{"compound": "AlBN2", "space_group": "R3m, No. 160", "system": "(11-20) facet, 7.1 Å film", "method": "GGA-PBEsol", "surface energy [J m-2]": 1.45}
{"compound": "Hf4AuZnC2", "space_group": "P-6m2, No. 187", "system": "(11-20) facet, 4.9 Å film", "method": "GGA-PBEsol", "surface energy [J m-2]": 2.27}
{"compound": "PdAuIn4", "space_group": "P4/mmm, No. 123", "system": "(101) facet, 3.7 Å film", "method": "PET-OMat-S (machine-learned potential)", "surface energy [J m-2]": 0.49}
{"compound": "InGa4AsSb4", "space_group": "Imm2", "system": "(100) surface, 4.3 Å film", "method": "r²SCAN", "surface energy [J m-2]": 0.45}
{"compound": "ordered PbS0.2Se0.4Te0.4", "space_group": "C2/m, No. 12", "system": "(010) facet, 6.6 Å film", "method": "WC", "remark": "doubtful: it includes the strain energy of another functional's geometry", "surface energy [J m-2]": 0.62}
{"compound": "dicobalt nitride", "space_group": "Pnnm, No. 58", "system": "(100) facet, 8.4 Å film", "method": "HISS", "remark": "doubtful: it includes the strain energy of another functional's geometry", "surface energy [J m-2]": 2.18}
{"compound": "TaPd", "space_group": "P4/nmm, No. 129", "system": "(100) facet, 4.9 Å film", "method": "rVV10", "remark": "doubtful: it includes the strain energy of another functional's geometry", "surface energy [J m-2]": 2.60}
{"compound": "Sc2NbZn", "space_group": "P4/mmm, No. 123", "system": "(110) facet, 4.3 Å film", "method": "N12", "surface energy [J m-2]": 1.36}
{"compound": "MnAu4Ag", "space_group": "P4/mmm, No. 123", "system": "(101) facet, 9.4 Å film", "method": "MACE-MPA-0 (machine-learned potential)", "remark": "not the ground state", "surface energy [J m-2]": 1.01}
{"compound": "Ca6Zn5Sn", "space_group": "Immm, No. 71", "system": "(100) facet, 7.7 Å film", "method": "r²SCAN", "surface energy [J m-2]": 0.74}
{"compound": "SrNi2Ga2", "space_group": "I4/mmm, No. 139", "system": "(100) facet, 12.4 Å film", "method": "r2SCAN+rVV10", "surface energy [J m-2]": 1.28}
{"compound": "YNiSn", "space_group": "P-62m, No. 189", "system": "(10-10) facet, 12.5 Å film", "method": "HSE", "remark": "doubtful: it includes the strain energy of another functional's geometry", "surface energy [J m-2]": 1.47}